Computed values

| compound | space group | system | functional | result |
|---|---|---|---|---|
| antifluorite Rb2Te | Fm-3m | -1% uniaxial strain along [001] | r²SCAN | energy difference ΔE with respect to the unstrained lattice 0.253 meV per atom; σ (uniaxial, tension positive) -0.150 GPa |
| K2PdBr4 | P4/mmm | +2% uniaxial strain along [001] | GGA-PBEsol | energy difference ΔE with respect to the unstrained lattice 0.642 meV per atom; σ (uniaxial, tension positive) 0.345 GPa |
| D022 TaAl₃ | - | ε_biax = -3.6% in the (110) plane, all other strains zero | EAM (force field) | energy difference ΔE with respect to the unstrained lattice 38.26 meV per atom; average of the two in-plane principal stresses (tension taken as positive) -10.93 GPa |
| zinc-blende ZnS | - | uniaxial strain ∥ [111]: -2.4%, transverse dimensions constant | PW91 | energy difference ΔE with respect to the unstrained lattice 5.018 meV per atom; σ (uniaxial, tension positive) -3.304 GPa |